Simulation summary

formula, symmetry, case, theory, result
MnAl, Pm-3m, "Ni substituting for Al, 1 in 16", HSE06, density of states within about 0.4 eV of the Fermi level 0.318 states/eV per atom; spin polarisation near the Fermi level -36.12 %; net spin moment of the cell 55.67 μB; largest spin moment on one atom 3.615 μB
tetragonal Fe5Ni4, I4/mmm, "Co atom occupying a Fe lattice site (CoFe) (next to 4 Fe and 8 Ni), substitution level 1/15", r2SCAN, density of states within about 0.4 eV of the Fermi level 0.661 states/eV per atom; spin polarisation near the Fermi level -59.89 %; net spin moment of the cell 50.76 μB; largest spin moment on one atom 3.061 μB
orthorhombic MoTaW6, Cmmm, "Pb atom occupying a Mo lattice site (PbMo), substitution level 1/4", r2SCAN, density of states within about 0.4 eV of the Fermi level 0.426 states/eV per atom
hexagonal In3Mg2Ni3, P63/mcm, "Ge atom occupying an In lattice site (GeIn), substitution level 1/12", r2SCAN+SOC, density of states within about 0.4 eV of the Fermi level 0.363 states/eV per atom